Calculated properties

At the B2GP-PLYP-D3(BJ)//ωB97X-D3(BJ) level, the gas-phase dissociative ionization e⁻ + MeOH → CH3⁺ + OH + 2 e⁻ (parent molecule: methanol) (remark: this method's mean absolute error is over its lab check's limit) shows a thermochemical threshold at 0 K of 13.57 eV.
According to ωB97M-V//ωB97X-D3(BJ), the gas-phase ion-pair formation e⁻ + Mo(O)MeCl → MoMeCl⁺ + O⁻ + e⁻ (remark: not checked against measurements; unsure, as CCSD(T) disagrees) has a thermochemical threshold at 0 K of 13.05 eV.